Calculated properties

At the r2SCAN level, an isolated sheet of rhombohedral GaSbSe2Te [R3m, No. 160] (thickness of 2 layers) shows a DOS at the Fermi level of 0.147 states/eV per atom.
According to r2SCAN, SnSiGe2 [P3m1] has a DOS at the Fermi level of 0.017 states/eV per atom.
According to PBE, a sheet of Ta2PdSe6 [C2/m] (2 layers) has a DOS at the Fermi level of 0.187 states/eV per atom.